Computed values

Within r²SCAN, orthorhombic LaYO3 (relaxed from Pna2_1) is found to have an energy relative to the Cm structure of -29.20 meV/atom.
Within Tersoff (force field), moissanite-6H (SiC) is found to have an energy relative to the Cm structure of -646.2 meV/atom.
ordered Mg0.5Zn0.5O [R-3m, no. 166] was studied in LDA, where its energy relative to the Cm structure equals -7.59 meV/atom.
ordered Si0.5Sn0.5 [P63mc, no. 186] was studied in PBEsol, where its energy relative to the Cm structure equals 29.53 meV/atom.
Within Stillinger-Weber (force field), ordered ZnS0.5Se0.5 [P-4m2, no. 115] is found to have an energy relative to the Cm structure of 1.52 meV/atom.
LiAgF2 [P63/mmc, no. 194] was studied in PBE (remark: doubtful: it includes the strain energy of another functional's geometry), where its energy relative to the Cm structure equals -22.50 meV/atom.
Within MACE-MPA-0 (machine-learned potential), ilmenite-type ZnSiO3 is found to have an energy relative to the Cm structure of -155.0 meV/atom.
CuZr [Pm-3m] was studied in LDA (remark: doubtful: it includes the strain energy of another functional's geometry), where its energy relative to the Cm structure equals 35.32 meV/atom.